Compound; Case; Method; Remark; Result
amorphous SiO2 with a surface OH concentration of 4.1 × 10¹⁴ cm⁻²; etch step (*O)3SiF + HBr(g) → (*O)2SiBrF + *OH (HBr breaking the Si-O back bond), at the Si atom initially bonded to one F (1.56 Å) and three O (1.61, 1.62, 1.63 Å), 1.63 Å bond cleaved, 1.45 nm² surface cell; HSE06-D3(BJ)//r2SCAN+rVV10 with a ωB97M-V cluster correction; "r2SCAN+rVV10 missed its lab check on barriers; one patch of a glass that a learned potential made; one site of one small amorphous model; the surface is metastable, as it has a lower form"; "forward barrier from the adsorbed state 1.33 eV; barrier height relative to the separated reactants 0.77 eV; reverse barrier height 1.60 eV"
Si(100)-p(2×2) with tilted dimers and no adsorbates; reaction SiMe3(NMe2) → SiMe3* + NMe2* (dissociative adsorption), cell cross-section 1.18 nm² parallel to the surface; HSE06-D3(BJ)//r2SCAN+rVV10; r2SCAN+rVV10 missed its lab check on barriers; "E_a (relative to the adsorbed state) 0.90 eV; transition state energy with respect to the isolated reactants -0.96 eV; activation energy of the reverse reaction 1.77 eV"